First-principles data

Compound; Symmetry; Case; Method; Remark; Result
PdAuIn3; P2/m; -; DFT (r2SCAN); -; density of states within about 0.2 eV of the Fermi level 0.272 states/eV per atom
AgAu2NiPd2; P3m1; -; PBEsol+SOC; -; "density of states within about 0.2 eV of the Fermi level 1.008 states/eV per atom; largest spin moment on one atom 0.330 μB; largest orbital moment on one atom, in size 0.052 μB"
PdHF6; C2/m; -; r2SCAN+D3(BJ); doubtful: the average over energy may be far from the value at the Fermi level itself, and can even change the other way; density of states within about 0.2 eV of the Fermi level 0.663 states/eV per atom
O6Ti2W; P-31m; -; SCAN; -; "density of states within about 0.2 eV of the Fermi level 0.333 states/eV per atom; spin polarisation near the Fermi level 84.49 %; largest spin moment on one atom 1.135 μB"
Fe; Fm-3m; +1.5% uniaxial deformation along [111]; rMS-RPBEl; -; "density of states within about 0.2 eV of the Fermi level 1.006 states/eV per atom; mean Fermi velocity 3.702 10⁵ m/s; spin polarisation near the Fermi level -69.81 %"
K2NaSmCl6; Fm-3m; -; DFT (PBEsol); -; "density of states within about 0.2 eV of the Fermi level 1.111 states/eV per atom; spin polarisation near the Fermi level 100 %; largest spin moment on one atom 5.040 μB"
Co4MoRhRuTa; Amm2; +1.5% uniaxial deformation along [100]; DFT (r2SCAN); -; "density of states within about 0.2 eV of the Fermi level 0.723 states/eV per atom; energy relative to the unstrained cell 3.776 meV/atom; uniaxial stress, positive in tension 6.523 GPa"
CaAg6Si2; P4/mmm; -; SCAN+rVV10; -; density of states within about 0.2 eV of the Fermi level 0.268 states/eV per atom